Calculated properties

a shorted capacitor of wurtzite Al0.67Sc0.33N (0001) between Al-ended RuAl(001) electrodes (8 cation planes thick, ordered alloy with zigzag chains of the rarer cation, CsCl-type RuAl strained to fit the film, abrupt single-domain model) was studied in TASK on r2SCAN+rVV10 geometries (remark: not checked against measurements; the electrode is strained by up to 5.5%), where its electric field across the film thickness (negative when opposing the polarisation) equals 0.3 MV/cm. the F-transfer step from adsorbed SiF₂CH₃ to the Ru(0001) surface, SiF₂CH₃* → SiFCH₃* + F* was studied in r2SCAN+rVV10//rev-vdW-DF2 (remark: not checked against measurements), where its ΔE_rxn (species adsorbed separately) equals 0.71 eV. Within PBEsol (partly with r2SCAN force constants) + T-matrix and Boltzmann transport, Se_C in 3C-SiC (F4̄3m) (q = +1, S = 1/2, n_def = 1 × 10²⁰ cm⁻³, no scattering by free electrons or holes) (remark: the same calculation in r2SCAN missed its lab check on dopants that give free carriers; leaves out scattering by the defect's spin or reorientation) is found to have an average phonon-defect scattering rate at 2 THz due to the mass difference only of 0.51 ns⁻¹, an average phonon-defect scattering rate at 3 THz due to the mass difference only of 3.6 ns⁻¹, an average phonon-defect scattering rate at 4 THz due to the mass difference only of 20 ns⁻¹, an average phonon-defect scattering rate at 6 THz due to the mass difference only of 260 ns⁻¹, an average phonon-defect scattering rate at 8 THz due to the mass difference only of 89 ns⁻¹ and an average phonon-defect scattering rate at 12 THz due to the mass difference only of 70 ns⁻¹. the gas-phase reaction CoCp(CO)(PH3) → CoCp(CO) + PH3 was studied in ωB97M(2)//PBE0-D3(BJ) (remark: this method missed its lab check; far from the other functionals), where its bond dissociation enthalpy, ΔH_298 equals 256.2 kJ mol⁻¹. an intermediate formed when RhCl(CO)₂ undergoes gas-phase ligand exchange with AlH₃ to yield RhH(CO)₂ and AlH₂Cl (2S+1 = 1, both reactant-side and product-side bonds present) was studied in ωB97X-D3(BJ), where its entropy minus the summed entropies of the isolated reactants, all at 1 bar and 298 K equals -154.3 J/(mol K), its Rh···Al separation in the additional bonding contact between the reactants equals 2.73 Å, its Mayer bond order (MBO) of the additional Rh–Al bond linking the reactants equals 0.26 and its net charge of the first reactant fragment from Hirshfeld population analysis equals 0.09 e. Within r2SCAN+rVV10, substitutional nitrogen at the O site in the 180° polarization domain wall lying on (100) in Pca2_1 ZrO₂ (tetragonal order parameter of equal sign on both sides, polar layers in registry, charge q = -1, defect at (0.25, 0.75, 0.25) referred to the nonpolar parent cell, O site (CN 3), 51 Å² of wall per defect) (remark: not checked against measurements; the fixed cell favours places midway through a step; uncorrected for its images' field, which can attract the wall) is found to have a trapping energy of the defect at the domain wall, positive if attractive of 0.104 eV. The reaction Si-O + H2O → Si-OH + H-O of one molecule with one Si-O bond in amorphous-phase Y₂Si₂O₇ (attack at Si 4-fold coordinated by O, leaving O linked to 2 Si and 1 Y at 128° and 139° to the reacting bond, one 1.7 Å bond chosen for low product energy) was studied in r2SCAN+rVV10 (remark: barely checked against measurements; a learned potential made the glass; other bonds change too; probably about 0.2 eV too low, to judge by coupled cluster on molecules; the search is unsure in glasses with a metal; the highest of 3 saddles; the H passes by way of another atom; includes the molecule's move from another atom, where it may react more easily), where its E_act with respect to the molecule's most favorable state next to the bond equals 1.51 eV. Within r2SCAN ΔSCF on r2SCAN+rVV10 geometries, a surface O atom (bonded to H, and to C of the adsorbate; donating an H bond to O; 0.2 Å below the adsorbate-free surface's top heavy atom) beside reacted HCHO (turned into CH3O2 (with OH from the slab, on Hf)) on amorphous HfO2 with 6.7 OH per nm² (coverage 0.84 per nm²) (remark: its lab check passed, but had no case like this; one small patch, and a learned potential made the glass; other products may be lower) is found to have a binding energy E_b of the oxygen 1s level with respect to the vacuum level of the surface without adsorbates (calibrated to one measured line) of 536.65 eV, an O 1s core-level shift with respect to the substrate line of 2.31 eV, an initial-state component of the O 1s binding energy shift with respect to the substrate line of 0.60 eV and a final-state (screening) contribution to the O 1s binding energy shift from the substrate line of 1.71 eV. The etch step (*Si)SiF3 + *Ge-F → *Si + *Ge + SiF4(g) (SiF4 leaving, with a neighbour's F; once the site has reacted with 2 F2) on Si0.5Ge0.5(100)-(2×1), with one F on each dimer atom (at a site where one Si atom starts bonded to F at 1.56, F at 1.59, F at 1.60, Si at 2.34 Å, 1.22 nm² cell) was studied in r2SCAN+rVV10 (remark: one random arrangement of the alloy), where its Si-F separation at the saddle point (bond formed in the reaction) equals 1.67 Å, its Ge-F separation at the saddle point (bond broken in the reaction) equals 2.15 Å, its Si-Si distance at the transition state, a bond that the reaction breaks equals 2.73 Å and its minimum possible magnitude of the TS imaginary frequency equals 71 1/cm. Within RPBE//rev-vdW-DF2, W(CH₃) adsorbed on the W(110) surface (remark: the same calculation in rev-vdW-DF2 missed its lab check) is found to have a formation energy referenced to solid W and gas-phase CH₄ and H₂ of 1.49 eV. Asᵢ in BN (F4̄3m) was studied in r2SCAN with HSE06 band edges (remark: a lower state may be missing; not converged with the cell's size; the guest may have taken a host atom's site), where its ZPL position for hole capture by a center of charge 0 equals 3.00 eV, its E_rel (h⁺ capture at q = 0) equals 1.85 eV and its luminescence band width at 300 K for capture of a hole by the defect with charge 0 equals 0.82 eV. An O atom (bonded to 2 In and 1 Zn; to 3 In and 1 Zn without the defect; 3.99 Å from the defect) at an O vacancy holding one H (charge +1; as H on metal; the missing O was bonded to 4 In and 1 Zn; nearest metals Zn at 1.9 Å, In at 2.4 Å, In at 2.6 Å, In at 2.8 Å and In at 2.8 Å) in amorphous In-Zn mixed oxide with a molar In-to-Zn ratio of 5:1 was studied in LAK on r2SCAN geometries (remark: such values missed their lab check; a learned potential made the glass), where its ¹⁷O quadrupole coupling C_Q (eQV_zz/h) equals 3.87 MHz.